- 15R-ZnS (space group R3m), +4.5% biaxial strain in the (0001) plane: HSEsol (remark: doubtful: a label or description may not fit the structure that was computed) calculated Eg 2.9 eV [expt.: unstrained ZnS (sphalerite, F-43m): band gap 3.6 eV (at Γ)]